Simulation summary

| Compound | Symmetry | Functional | Result |
|---|---|---|---|
| Cr₂Se₂S | Pna2₁ | r2SCAN+rVV10 | ρ 5.34 g/cm³; formation energy ΔEcp relative to the most competing phases 62 meV/atom; cohesive energy 4.04 eV/atom |
| ScGaAl2O6 | R3 | r2SCAN | ρ 4.65 g/cm³; cohesive energy 6.20 eV/atom |
| InB | C2/m | r2SCAN | ρ 5.96 g/cm³; cohesive energy 4.25 eV/atom; N(EF) 0.22 per eV per atom |
| ErNi₂ScO₅ | Cmc2₁ | r2SCAN+U | ρ 7.12 g/cm³ |
| Al2RuO6 | Pbcn | r2SCAN | ρ 4.95 g/cm³; formation energy ΔEcp relative to the most competing phases 59 meV/atom; cohesive energy 5.58 eV/atom; N(EF) 0.20 per eV per atom |
| Cs₄(CN)Br₃ | R3m | r2SCAN | ρ 4.11 g/cm³; formation energy ΔEcp relative to the most competing phases 38 meV/atom; cohesive energy 3.60 eV/atom |
| TaZn | P4/nmm | r2SCAN | ρ 12.82 g/cm³; formation energy ΔEcp relative to the most competing phases 124 meV/atom; cohesive energy 4.74 eV/atom; N(EF) 0.44 per eV per atom |
| Be₃B₂C | Pnma | r2SCAN | ρ 2.23 g/cm³; formation energy ΔEcp relative to the most competing phases 94 meV/atom; cohesive energy 5.34 eV/atom |
| AgMn2AlTe4 | C2 | r2SCAN+rVV10 | ρ 5.48 g/cm³; formation energy ΔEcp relative to the most competing phases 59 meV/atom; cohesive energy 3.41 eV/atom |
| Li₃CaAgSeI₄ | P3m1 | r2SCAN | ρ 3.95 g/cm³; formation energy ΔEcp relative to the most competing phases 47 meV/atom; cohesive energy 3.04 eV/atom |
| TbInSiO5 | Pbca | r2SCAN | ρ 6.49 g/cm³; formation energy ΔEcp relative to the most competing phases 22 meV/atom |
| TcNi₂B₂ | C2/m | r2SCAN | ρ 8.53 g/cm³; formation energy ΔEcp relative to the most competing phases 23 meV/atom; cohesive energy 5.91 eV/atom; N(EF) 0.46 per eV per atom |